Task: estimate the DFT-HSE06 result for the (100) face of Na2CdGeO4 (space group I-4, #82) (film thickness 5.1 Å).
Answer: CBM depth below vacuum 2.65 eV

Task: estimate the r2SCAN+rVV10 result for the (010) face of Sr2ZrO4 (strontium zirconium oxide) (space group Pbam, #55) (film thickness 5.1 Å).
Answer: CBM depth below vacuum 1.22 eV

Q: What does DFT-PBEsol give for Sb on the Se site (Sb_Se) in a sheet of MoSSe (on 1 of 12 sublattice sites) (remark: doubtful)?
A: The CBM depth below vacuum is 5.29 eV.

Task: estimate the vdW-DF result for the (100) surface of Ba2InO3Cl (space group P4/nmm) (8.4 Å film).
Answer: CBM depth below vacuum 3.02 eV